* MgIn₅, (101̄0)-oriented film, ~10 Å thick ({11-20} of the parent hexagonal lattice), outermost In replaced by Al: r2SCAN+D3(BJ)-ATM work function 4.0 eV
* Si2SnGeO8 in Cmm2, neutral Si vacancy (site 2 of 2), 24-atom cell: r2SCAN computed widest gap in the density of states around EF 3.045 eV, computed ε(lowest unoccupied) − ε(highest occupied) 0.000 eV